Simulation summary

At the DFT (r2SCAN) level, an interfacial Si vacancy (V_Si) at SiO2/Si(001), model 3 (4.9 Å into the Si from interface 1, at a site bonded to 4 Si) (remark: one site in one model; one charge is only metastable; the same calculation in HSE06 missed its lab check) shows a transition level above valence band of Si (+2/+1) of -0.29 eV.